DFT results

| compound | symmetry | theory | remark | maximum local moment m_max [μB] | spontaneous magnetization [T] | Fermi-level spin polarization magnitude [%] | magnetic energy difference ΔE = E_other − EFM (lowest-energy other order) [meV per magnetic atom] |
|---|---|---|---|---|---|---|---|
| Sc4CoNi2 | I4/mmm | revTPSS | the magnetic order is undecided | 0.63 | 0.03 | 4 | 0.0 |